DFT results

According to PBEsol, CdS (cadmium monosulfide) (#225) (using the CaS cell parameters) (remark: doubtful: the gap is so narrow that the bands may be crossed or inverted) has a calculated direct band gap of 0.786 eV. In the lab, unstrained CdS (greenockite, P63mc) shows a band gap of 2.4 eV.
According to GW (G0W0 from LDA), GeSiC2 (#115) has a calculated direct band gap of 2.669 eV.
According to LDA, SnSiO4 (#31) (under biaxial strain of +1.5% in the (100) plane) has a calculated direct band gap of 1.757 eV.
At the r2SCAN+rVV10 level, NaAu3S2 (#12) (at a pressure of 1.5 GPa) shows a calculated direct band gap of 1.236 eV.
At the GW (G0W0 from PBE) level, cubic barium zirconium oxide (#221) (under biaxial strain of +2% in the (111) plane) shows a calculated direct band gap of 4.545 eV. Measurements on unstrained BaZrO3 (cubic perovskite, Pm-3m) find a smallest direct gap of 5.3 eV (Gamma-Gamma).
At the PBEsol0 level, LaAlPAs (#156) shows a calculated direct band gap of 1.810 eV.
At the GW (G0W0 from PBE) level, BaCO3 (R3m) shows a calculated direct band gap of 6.724 eV.
According to PBE0, InGaAlN3 (#9) ([010] axis strained uniaxially by +1.6%) has a calculated direct band gap of 3.345 eV.
According to HSE06@PBE, InGa3B4O12 (#155) (under biaxial strain of -1.6% in the (0001) plane) has a calculated direct band gap of 4.515 eV.
According to HSE06@PBE, GeSi3O8 (C2) (-1.6% biaxial strain in the (100) plane) has a calculated direct band gap of 6.752 eV.
At the SCAN level, Ca2FeMoO6 (#14) (under biaxial strain of +1.5% in the (010) plane) (remark: doubtful) shows a calculated direct band gap of 0.888 eV.
According to r2SCANh, Be3ZnS3Se (R3m) has a calculated direct band gap of 3.920 eV.